Calculated properties

* fluorinated wurtzite ZnO(10-10), with 11.9 F per nm², surface F atom (bonded to 2 Zn; 0.6 Å below the surface's top heavy atom; one of 4 alike): r2SCAN on r2SCAN+rVV10 geometries (remark: the surface is metastable, as it has a lower form) F Bader charge (ground state) -0.74 e, F Bader charge (core-hole state, incl. hole charge) -0.01 e
* amorphous InGaZnO4 with 6.9 OH groups/nm², F atom (bonded to Ga of the surface; accepting an H bond from O) of reacted HF (split into F (on Ga) and H (on O)), θ = 0.86 nm⁻²: r2SCAN on r2SCAN+rVV10 geometries (remark: one small patch, and a learned potential made the glass; the surface is metastable, as it has a lower form; other products may be lower) F Bader charge (ground state) -0.76 e, F Bader charge (core-hole state, incl. hole charge) 0.01 e, Bader electrons gained by the adsorbate upon core-hole creation (overestimates the charge transfer) 0.22